Calculated properties

| Compound | Space group | System | Method | Remark | Computed band gap [eV] | experiment |
|---|---|---|---|---|---|---|
| MoPt2-type VPt2 | - | +1% (001) biaxial strain | LAK | - | 0.00 | - |
| SiSe2 | Ibam | - | DFT-LDA | doubtful: it relaxed to a cell whose proportions differ from the given one's by over 8% | 1.30 | SiSe2 (phase not stated): band gap 2.4 eV |
| ordered AlP0.2Sb0.8 | R3m | pressurized to 4.5 GPa | HSE | - | 1.05 | - |
| NaBeAs | P63/mmc | - | WC | - | 1.28 | - |